amorphous SiO₂ surface with OH at an areal density of 4.1 nm⁻², C atom (in a molecule with no bond to the surface; bonded to 3 H and Ga; C-Ga 1.96 Å) of intact adsorbed GaMe3, adsorption density 0.69 nm⁻² by PBEsol ΔSCF on r2SCAN+rVV10 geometries (remark: its lab check passed, but had no case like this; one small patch, and a learned potential made the glass; the surface is metastable, as it has a lower form) → core-level C 1s binding energy (from the vacuum level of the adsorbate-free surface, calibrated to one measured line) 288.83 eV